FeGeSi30 (P1), (001) surface, no spin
functional: DFT (r2SCAN)
remark: may be polar
surface energy per unit area: 1.4 J m⁻²

triclinic Sr4ZrN4 (P-1), gap: G0W0, wavelength: 589, thickness: 500
functional: an independent-particle absorption spectrum (r2SCAN, shifted to G0W0's gap)
computed absorption onset offset E_onset − Eg: 0.72 eV
n at 589 nm: 2.55
Δn(589 nm): 0.109

monoclinic ScIn(AsO4)2(112) (C2/m)
functional: DFT (r2SCAN)
surface energy per unit area: 0.6 J m⁻²

triclinic SrBi6V4O20 (P-1)
functional: r2SCAN+U
crystallographic density Dx: 6.70 g/cm³
energy above the convex hull of competing phases: -13 meV per atom

O′3-type Na3Co2SbO6(131)
functional: DFT (r2SCAN)
remark: with the H2O split
cation-site H2O adsorption energy: -0.88 eV
ΔΔE_ads(CO − H2O) at a metal/metalloid ion site: 0.16 eV

tetragonal Ga2GeTe (I-42d)
functional: HSE06+D3
volume per atom: 26 Å³ per atom

rhombohedral Hf2ZrC2(0001) (R-3m)
functional: RPBE
DFT (RPBE) adsorption energy for H*: -1.28 eV

monoclinic BiIn(BO3)2(110) (C2)
functional: DFT (r2SCAN)
surface energy per unit area: 0.7 J m⁻²

orthorhombic Rb3As2Cl9 (Pnma)
functional: r2SCAN+rVV10
lowest optical phonon frequency at Γ: 25 cm-1
ω_max(Γ) with LO–TO splitting: 335 cm-1

γ-Ni2SiO4
functional: r2SCAN+U
surface oxygen vacancy formation energy: 3.57 eV

tetragonal Cu4ZrS4 (I-42m)
functional: DFT (r2SCAN)
minimum anti-site pair energy: 1.28 eV

half-Heusler MnNiAs
functional: DFT (r2SCAN)
E_form: -0.4 eV atom⁻¹

cubic Ca3FeScSi3O12 (Ia-3)
functional: r2SCAN+U
total magnetic moment per atom: 0.0 μB/atom

Pb4SeS3 (R-3m), (01-15) surface
functional: r2SCAN+rVV10
surface energy per unit area: 0.4 J m⁻²

K16YBi7Cl40 (Cm)
functional: HSEsol
volume per atom: 27 Å³ per atom

rhombohedral CoMnO3 (R-3)
functional: DFT (r2SCAN)
modulus of rigidity (G): 88 GPa
E: 231 GPa

tetragonal CdBe4Te5 (I-4m2), Li_Be
functional: derived from HSE06 and from a hydrogen-like model (on r2SCAN+rVV10's band mass)
energy distance of the dopant acceptor level from the valence or conduction band edge, whichever is closer: 0.09 eV

HfCuSi (Pnma)
functional: DFT (r2SCAN)
incompressibility: 165 GPa

TlAsO2 (Pbcm), (100) surface
functional: DFT (r2SCAN)
valence band maximum below the vacuum level: 5.6 eV

orthorhombic SrCu4Si(110) (Cmmm)
functional: DFT (r2SCAN)
E_ads(H) from r2SCAN: -0.77 eV
ΔE_NH2* (r2SCAN): -1.01 eV
r²SCAN adsorption energy difference ΔE_H − ΔE_NH2: 0.24 eV

tetragonal Ca5Zn3(102) (I4/mcm), slab: large
functional: RPBE
DFT (RPBE) adsorption energy for H*: -0.64 eV

tetragonal Ti2FeIrSb2 (I-42d)
functional: DFT (r2SCAN)
surface energy weighted by Wulff facet area fractions: 1.68 J m⁻²
equilibrium crystal shape (ECS) flatness: 1.01
degree of elongation of the equilibrium particle shape: 1
sphericity Ψ of the equilibrium particle shape: 0.96
formation energy at a particle size of 5 nm: -0.385 eV atom⁻¹

tetragonal CrNi31 (I4/mmm)
functional: DFT (r2SCAN)
largest atomic magnetic moment: 2.55 μB
magnetization: 0.86 T
abs((N_↑ − N_↓)/(N_↑ + N_↓)) at EF: 68 %
min(E_non-FM) − EFM: 38 meV per magnetic atom

tetragonal AcAu2Cd4(211) (P42/mnm)
functional: DFT (r2SCAN)
E_vac − EF: 3.8 eV